Calculated properties

PBEsol gives Mn2B (I4/mcm) an electronic DOS in a window of about ±0.2 eV centered on the Fermi energy of 0.793 states/eV per atom.

PBEsol+SOC predicts that NbZrN2 (P-6m2) (on the lattice of HfZrN2) has an electronic DOS in a window of about ±0.2 eV centered on the Fermi energy of 0.502 states/eV per atom.

HSE06 predicts that B2 GaCo (-0.75% biaxial strain parallel to (111)) has an electronic DOS in a window of about ±0.2 eV centered on the Fermi energy of 0.267 states/eV per atom, a mean Fermi velocity ⟨vF⟩ of 3.764 10⁵ m/s, an E(ε) − E(0) of 1.447 meV/atom and an average in-plane stress (tensile positive) of -2.856 GPa.

rVV10 predicts that rhombohedral IrAg2I6 (R-3) has an electronic DOS in a window of about ±0.2 eV centered on the Fermi energy of 0.955 states/eV per atom, a VRH shear modulus G of 8.72 GPa, a modulus of elasticity (Hill average) of 23.47 GPa, a C11 of 47.52 GPa, a C12 of 25.86 GPa and a C13 of 16.37 GPa.

HSE06 predicts that tetragonal AlNi2V (P4/mmm) (+2% biaxial strain parallel to (001)) has an electronic DOS in a window of about ±0.2 eV centered on the Fermi energy of 0.608 states/eV per atom, a mean Fermi velocity ⟨vF⟩ of 4.207 10⁵ m/s, an E(ε) − E(0) of 3.096 meV/atom and an average in-plane stress (tensile positive) of 1.584 GPa.

r2SCAN predicts that cubic LaTiO3 (Pm-3m) (at 4 GPa) has an electronic DOS in a window of about ±0.2 eV centered on the Fermi energy of 0.401 states/eV per atom.

M11-L gives ZrTaW2C4 (C2/m) (at 1.5 GPa) an electronic DOS in a window of about ±0.2 eV centered on the Fermi energy of 0.227 states/eV per atom.

GAM predicts that rhombohedral Ru5Ti2 (R-3m) has an electronic DOS in a window of about ±0.2 eV centered on the Fermi energy of 1.212 states/eV per atom.